{"compound": "the gas-phase dissociative ionization e⁻ + InCl2(NMe3) → InCl(NMe3) + Cl⁺ + 2 e⁻", "method": "CCSD(T)//ωB97X-D3(BJ)", "remark": "not checked against measurements", "thermochemical threshold at 0 K [eV]": 15.26}
{"compound": "Si(100)-2×1 surface saturated with H–Si–Si–NH2 dimers, all oriented the same way within a row", "system": "surface Si atom (bonded to 3 Si, and to Ru of the adsorbate; 3.2 Å below the adsorbate-free surface's top heavy atom) beside reacted RuO4 (split into ORu (on Si) and 3 × O (on Si)), coverage 0.85 × 10¹⁴ cm⁻²", "method": "r²SCAN on r²SCAN+rVV10 geometries", "remark": "other products may be lower", "Bader effective charge of silicon in the ground state [e]": 0.26, "Bader charge on core-ionised Si, counting the hole's positive charge [e]": -1.17}
{"compound": "Si/Ti-terminated (0001) face of Ti5Si3 with one indium atom substituted at a top-layer silicon site", "system": "In displaced from the lattice site after relaxation", "method": "BEEF-vdW on rescaled rev-vdW-DF2 geometries", "remark": "the same calculation in rev-vdW-DF2 missed its lab check on pure metals; reference state: run without spin, though it may be magnetic", "impurity segregation energy, E(this site) − E(same site type 5.1 Å deep) [eV]": -1.37}
{"compound": "2H-MoTe2", "space_group": "P63/mmc", "system": "Be on Mo's site", "method": "DD-RSH-CAM", "shortest Be–Te bond length, q = -2 [Å]": 2.52, "Be displacement from the ideal lattice site, charge state -2 [Å]": 1.31}
{"compound": "AlSb", "space_group": "#216", "system": "Al PKA, E_PKA = 13.1 eV, single run, coordination 4 Sb, 144-atom box, 0 K, recoil angle ≈3° to [111] and 3° to a PKA-to-neighbor bond vector, impact parameter b = 0.1 Å for Sb 2.7 Å ahead", "method": "RPBE on r²SCAN geometries", "remark": "not checked against measurements", "stored defect energy after relaxation [eV]": 3.89}
{"compound": "3C-SiC", "system": "tin substituting for carbon, q = +2, 2 unpaired spins, without phonon-carrier scattering", "method": "PBEsol (partly with r²SCAN force constants) + T-matrix and Boltzmann transport", "remark": "the same calculation in r2SCAN missed its lab check on dopants that give free carriers; the defect's scattering is probably a little low; leaves out scattering by the defect's spin or reorientation; may not be converged in the phonon mesh; rough, as its electronic state depends on the k-points", "κ_lat(300 K) at a defect concentration of 1×10¹⁷ cm⁻³ [W/mK]": 478, "phonon heat conductivity for 1 × 10¹⁸ defects per cubic centimetre at 300 K [W/mK]": 448, "κ_ph (T = 300 K, n_def = 1 × 10¹⁹ cm⁻³) [W/mK]": 327, "lattice thermal conductivity at 300 K for a defect concentration of 1 × 10²⁰ cm⁻³ [W/mK]": 139}
{"compound": "one O atom on free-standing graphene with a four-atom hole (one C and its three neighbours) whose 6 rim atoms each carry one H", "method": "rev-vdW-DF2 on r²SCAN+rVV10 geometries", "remark": "r2SCAN+rVV10 missed the one such barrier measured; partly strain, at r2SCAN+rVV10's lattice constant", "E(TS) − E(sheet) − E(free atom) for passage through the sheet [eV]": -2.42, "transition-state energy for crossing the sheet vs. ½ O2 [eV]": 0.64, "energy relative to an adatom on the pristine sheet, at the transition state for passing through [eV]": -0.25}
{"compound": "polar orthorhombic (Pca21) ZrO2 with Mg on 6.25% of the cation sites and W on 6.25% of the cation sites", "system": "stress-free, one quasi-random Zr28Mg2W2O64 cell, uniform polarization reversal through the tetragonal structure", "method": "DFT (PBEsol)", "remark": "not checked against measurements", "switching barrier E_b [meV per formula unit]": 31.5, "energy of the polarization-reversed state with respect to the starting state, for a fixed dopant arrangement [meV per formula unit]": -2.1, "spontaneous polarisation along c, taken as half the switched charge [μC/cm2]": 53.4}
{"compound": "CH3N(CH3)CH2CH2N adsorbed on CoSi2(110) exposing both Co and Si atoms", "method": "optB88-vdW//rev-vdW-DF2", "remark": "the same calculation in rev-vdW-DF2 missed its lab check", "ΔE_f (vs. CH4(g), NH3(g), H2(g)) [eV]": 2.16}
{"compound": "the reaction Al(CH3)3* → Al(CH3)2* + CH3* on Al-terminated θ-CuAl2(001) precovered with 1.1 iPr-amd per nm²", "system": "1.83 nm² cell, iPr-amd: N,N'-diisopropylacetamidinate", "method": "RPBE//rev-vdW-DF2", "reverse activation barrier from the separately adsorbed products [eV]": 0.66, "apparent activation energy relative to the gas-phase reactant [eV]": 0.56}
{"compound": "amorphous gallium zinc oxide with an atomic Ga:Zn ratio of 1:5", "system": "Zn atom (bonded to 4 O at 1.90 to 2.07 Å) (the higher in coupling of 2 such), melt-quench model no. 5, without defects", "method": "LAK on r²SCAN geometries", "remark": "such values missed their lab check; a learned potential made the glass", "C_Q (e²qQ/h) of ⁶⁷Zn [MHz]": 26.5}
{"compound": "wurtzite GaN", "space_group": "#186", "system": "manganese substituting for gallium next to cadmium substituting for gallium, charge -1, spin 2, about Cs symmetry, nucleus: Cd with 4 N at 2.17 to 2.22 Å, part of the defect, 3.1 Å from the atom with the most spin", "method": "PBEsol on HSE06 geometries", "local spin population from Voronoi analysis [electrons]": 0.004}
{"compound": "(101) surface of α-cristobalite SiO2 with 4.9 Q³ silanols per nm²", "system": "reaction O-Si(NCO)3* + NH3 → O-Si(NCO)2(NH2)* + HNCO (co-reactant's ligand exchange; following O-H* + Si(NCO)4 → O-Si(NCO)3* + HNCO; the grafted Si is bonded to one O of the surface), simulation cell of area 1.63 nm²", "method": "RPBE//r²SCAN+rVV10", "remark": "r2SCAN+rVV10 missed its lab check on barriers; other bonds change too; the reference surface relaxed to a lower form", "energy barrier relative to the adsorbed reactants [eV]": 1.01, "ΔE‡ relative to separated reactants [eV]": 0.93, "E(TS) − E(adsorbed products) [eV]": 0.91, "overall energy barrier including desorption (largest rise from any state to a subsequent one) [eV]": 1.01}
{"compound": "gaseous ZnMe(CH2Ph)", "system": "name: (benzyl)(methyl)zinc", "method": "G0W0@ωB97X-D3(BJ)//ωB97X-D3(BJ)", "remark": "not checked against measurements", "binding energy of the occupied level numbered 8 from the HOMO, degenerate sets counted once [eV]": 13.5, "binding energy of the occupied level numbered 9 from the HOMO, degenerate sets counted once [eV]": 13.5, "binding energy of the occupied level numbered 10 from the HOMO, degenerate sets counted once [eV]": 13.8, "binding energy of the occupied level numbered 11 from the HOMO, degenerate sets counted once [eV]": 14.2, "binding energy of the occupied level numbered 12 from the HOMO, degenerate sets counted once [eV]": 15.1, "binding energy of the occupied level numbered 13 from the HOMO, degenerate sets counted once [eV]": 15.3}
{"compound": "amorphous SiO2 on single-layer MoS2", "system": "Mo atom (bonded to 5 S at 2.35 to 2.39 Å; 2.4 Å from the defect's centre; 3.0 Å into the monolayer MoS2 from the other interface) at an S vacancy (charge -1; spin moment 1 μB; 1.5 Å into the monolayer MoS2 from the interface) in a stack", "method": "PBEsol ΔSCF on HSE06+D3(BJ) geometries", "remark": "atoms' shifts narrowly missed their lab check; one small model of the interface; the mean of any spin-split line; includes a wider rearrangement of the stack; atoms move off their sites", "Mo 3d CLS vs. the same atom with the defect absent [eV]": -0.73}
{"compound": "elementary step SiCl4(ads) → SiCl3(ads) + Cl(ads) on CsCl-structured RuSi(110) terminated by both Ru and Si, at Ru precoverage of 16.5 nm⁻²", "system": "A = 0.97 nm²", "method": "harmonic transition-state theory on r²SCAN+rVV10//rev-vdW-DF2", "remark": "the same calculation in rev-vdW-DF2 missed its lab check on clean surfaces' barriers; the program warned about an electronic state; the saddle is mainly another motion than the bond's breaking; may be too fast, as any rise to the separated fragments isn't counted; DFT didn't follow the whole path; further bonds break past the saddle", "log10(k_1/s⁻¹), forward step, T = 200 °C": 11.6, "log10(k_1/s⁻¹), forward step, T = 300 °C": 11.8, "log10(k_1/s⁻¹), forward step, T = 400 °C": 11.8, "base-10 logarithm of the reactive sticking coefficient at 300 °C": 0.0}